Computed values

Co6BaAs4 (I4/mmm), antimony replacing arsenic (4-fold site), sublattice concentration 1/16 by optPBE-vdW → mean density of states in a window of roughly ±0.4 eV centred on EF 0.792 states/eV per atom
SnPt2Si2 (P6_3/mmc), aluminum replacing tin, sublattice concentration 1/8 by PBEsol → mean density of states in a window of roughly ±0.4 eV centred on EF 0.299 states/eV per atom